Computed values

We ran derived from first-order quasi-harmonic phonons in HSE06 (with r²SCAN's k-mesh correction) on Mg2C3 (Pnnm) and found that its thermoelastic relaxation strength at 300 K by HSE06 is 7.30 parts per thousand.